First-principles data

According to HSE06+D3(BJ), ZrSiS4 in P2/m (remark: doubtful: it includes the strain energy of another functional's geometry) has a ΔE_mix vs. P-3m1 SiS2 and P-3m1 ZrS2 of 147.3 meV/atom.

At the HSE06+D3(BJ) level, Zr3SiS8 in P-3m1 (remark: doubtful: it includes the strain energy of another functional's geometry) shows a ΔE_mix vs. P-3m1 SiS2 and P-3m1 ZrS2 of 100.2 meV/atom.

At the HSE06+D3(BJ) level, ZrSi3S8 in P-3m1 (remark: doubtful: it includes the strain energy of another functional's geometry) shows a ΔE_mix vs. P-3m1 SiS2 and P-3m1 ZrS2 of 128.3 meV/atom.